Q: What does finite-field PBEsol give for those unreacted O-H bonds that were held in place (1 per cell) around the step (O)2Hf(NEtMe)2* + H2O → (O)2Hf(NEtMe)(OH)* + HNEtMe (earlier: Hf(NEtMe)4 binds at O-H and loses NEtMe as HNEtMe, then the grafted group loses NEtMe as HNEtMe to another O-H) on OH-terminated amorphous SiO2 (4.1 OH nm⁻²) (1.5 nm² cell) (remark: not checked against measurements; one small patch, and a learned potential made the glass; the product may have lower forms; each bond is taken as a local mode)?
A: The summed infrared intensity of their stretches (after the step, field normal to the surface) is 1 km/mol.